Simulation summary

MACE-MPA-0+D3(BJ) (machine-learned potential) predicts that PbAl2HfO6 (R32) has a formation energy of -2.8 eV per atom. PBE gives HfZrN2 (P4/nmm) a formation energy of -1.8 eV per atom. PBEsol gives AuHg3 (Pm-3n) a formation energy of 0.1 eV per atom. PET-OMat-S (machine-learned potential) predicts that monoclinic SnSi9 (Cm, No. 8) has a formation energy of 0.1 eV per atom.